Simulation summary

When LaAuSi in P-6m2 is calculated with r²SCAN, the formation energy from the elements is -0.9 eV atom⁻¹. When SnGeSi5C in I-4, no. 82 is calculated with r²SCAN, the formation energy from the elements is 0.1 eV atom⁻¹. We ran SCAN+rVV10 on La2Cu3Pd3Ni4 in Cmmm, no. 65 (remark: doubtful: it includes the strain energy of another functional's geometry) and found that its formation energy from the elements is -0.3 eV atom⁻¹. When YCo2Ga2 in P4/nmm, no. 129 is calculated with MACE-MPA-0 (machine-learned potential), the formation energy from the elements is -0.4 eV atom⁻¹. When NbMoS3Se in Cm is calculated with r²SCAN+D3(BJ) (remark: doubtful: it includes the strain energy of another functional's geometry), the formation energy from the elements is -1.1 eV atom⁻¹. We ran optB88-vdW on Ba2IrGaN in P4/mmm, no. 123 (remark: doubtful: it includes the strain energy of another functional's geometry) and found that its formation energy from the elements is -0.6 eV atom⁻¹. When a 2D sheet of ScHf3Te8 in C2/m, no. 12 (layer number N = 1) is calculated with r²SCAN-L (remark: doubtful: it includes the strain energy of another functional's geometry), the formation energy from the elements is -1.0 eV atom⁻¹. When Li8S3O in Pm-3m, no. 221 is calculated with AM05, the formation energy from the elements is -1.3 eV atom⁻¹. When FeCoRh2As4 in Cc, no. 9 is calculated with PET-OMat-S (machine-learned potential), the formation energy from the elements is -0.3 eV atom⁻¹. When Mg3Pd in P63/mmc, no. 194 is calculated with r²SCAN, the formation energy from the elements is -0.4 eV atom⁻¹. When MnRu2RhGa2 in C2/m is calculated with GGA-PBEsol (remark: not the ground state), the formation energy from the elements is -0.4 eV atom⁻¹. We ran GGA-PBEsol on ordered Ba0.25Ca0.75Se in P4/mmm, no. 123 and found that its formation energy from the elements is -2.0 eV atom⁻¹. When InAlS2 in I4/mcm is calculated with r²SCAN, the formation energy from the elements is -1.0 eV atom⁻¹. When SrNi4P2 in Cmmm, no. 65 is calculated with PET-OMat-S (machine-learned potential), the formation energy from the elements is -0.6 eV atom⁻¹. We ran HSE on Mo2RuNi in I4/mmm, no. 139 (remark: doubtful: it includes the strain energy of another functional's geometry) and found that its formation energy from the elements is 0.0 eV atom⁻¹. We ran SevenNet-l3i5 (machine-learned potential) on VPd6Au2 in C2/m, no. 12 and found that its formation energy from the elements is -0.2 eV atom⁻¹.